Calculated properties

With HSE06, we obtain for the (100) surface of Co4B6O13 in I-43m (ending in half a plane of B over 2 Co, from the bulk band edges) an EA of 3.27 eV.

Calculations on a (20-1)-oriented monoclinic Ba2Nb6O15(TeO3)2 surface in C2/m, no. 12 (terminated by half a layer of O over 3 O, from the bulk band edges) with HSE06 yield an EA of 4.29 eV.